Computed values

Calculations on Ba₄SnP (space group P4/mmm) with DFT (r2SCAN) yield an average atomic basin volume of barium from Bader analysis of 35.0 Å3, an average atomic basin volume of tin from Bader analysis of 71.6 Å3 and an average atomic basin volume of phosphorus from Bader analysis of 47.3 Å3.

With DFT (r2SCAN), we obtain for Ni2Pt5Si (space group Pbam) a Ni 3d partial density of states at the Fermi level per eV per Ni atom of 0.79, a Pt 5d partial density of states at the Fermi level per eV per Pt atom of 0.29 and a Si 3p partial density of states at the Fermi level per eV per Si atom of 0.13.